DFT results

Crystal, Symmetry, System, Theory, Remark, Result
AlN, P63mc, "substitutional Y solute on the Al site at the (0001) deformation fault (I2), charge 0", r²SCAN, -, Bader charge of Y (on the site nearest the fault plane) 1.95 e; distance from Y to its nearest atom (on the site nearest the fault plane) 2.159 Å; Bader charge of Y (far from the fault) 1.97 e; distance from Y to its nearest atom (far from the fault) 2.159 Å; relaxation volume (far from the fault) 12.8 Å³
one yttrium atom on free-standing graphene with a six-atom hole (one ring) whose 6 rim atoms are replaced by nitrogen, -, where it lands, r²SCAN+rVV10, -, Bader charge of Y 2.16 e; shortest Y-N distance 2.41 Å
cubic Y2O3, Ia-3, "F on O's site, charge +1", r²SCAN, -, Bader charge of Y (one atom 2.3 Å from the defect's centre) 2.20 e; Bader charge of Y (mean over 2 atoms 2.4 Å from the defect's centre) 2.21 e; Bader charge of Y (one atom 2.5 Å from the defect's centre) 2.20 e; Bader charge of O (mean over 4 atoms 2.9 Å from the defect's centre) -1.47 e; Bader charge of O (one atom 3.0 Å from the defect's centre) -1.47 e; Bader charge of O (one atom 3.4 Å from the defect's centre) -1.47 e
one Y atom on free-standing monolayer 1H-WS2 with two neighbouring S vacancies in the upper face, -, where it lands from below, r²SCAN+rVV10, -, Bader charge of Y 1.47 e; Hirshfeld moment of Y 0.69 μB; net spin moment 1 μB; shortest Y-S distance 2.51 Å; shortest Y-W distance 3.50 Å
Cu, Fm-3m, "cleavage fracture on a (111) plane decorated with Y_Cu substitutional defects, 4.52 Y per nm² or 1 per 4 primitive cells of the plane, neutral cell, cut between atomic planes 2.06 Å apart, with Y in the crystal before cleaving", r²SCAN, -, Bader charge of Y 1.60 e; shortest Y-Cu distance 2.499 Å; expansion normal to the sheet 1.10 Å
substitutional Y on the Ta site in amorphous TaN, -, mean over sites, r²SCAN, a learned potential made the glass, Bader charge of Y 1.73 e; Bader volume of Y 12.2 Å³; magnetic moment of Y 0.0 μB; distance from Y to its nearest atom 2.21 Å
Y adatom on free-standing 1H-phase MoS2 monolayer with three missing S columns about a single ring, -, where it lands, r²SCAN+rVV10, -, Bader charge of Y 1.65 e; Hirshfeld moment of Y 0.02 μB; net spin moment 1 μB; shortest Y-Mo distance 2.82 Å; shortest Y-S distance 2.87 Å
GaN, F-43m, "yttrium replacing gallium at the intrinsic stacking fault on the (111) plane, charge 0", r²SCAN, -, Bader charge of Y (on the site nearest the fault plane) 2.00 e; distance from Y to its nearest atom (on the site nearest the fault plane) 2.179 Å; Bader charge of Y (far from the fault) 1.98 e; distance from Y to its nearest atom (far from the fault) 2.176 Å; relaxation volume (far from the fault) 11.6 Å³